DFT results

Q: What does hybrid DFT (HSE06) give for I substituting for Te in NiIn2Te4 (I-4) (1 in 20)?
A: The DOS near EF (about ±0.4 eV) is 0.035 states/eV per atom, the degree of spin polarisation around EF is -84.80 %, the net magnetic moment of the simulation cell (spin only) is 9 Bohr magnetons and the max. atomic spin moment ms is 1.533 Bohr magnetons.

Q: What does DFT (r2SCAN) give for C substituting for B in Sc2NbB6 (P6/mmm) (16.7% C)?
A: The cell parameter a is 5.276 Å, the length of lattice vector c is 3.493 Å, the mean dopant-site bond length (CN = 3) is 1.706 Å and the change in average atomic volume is -2.987 %.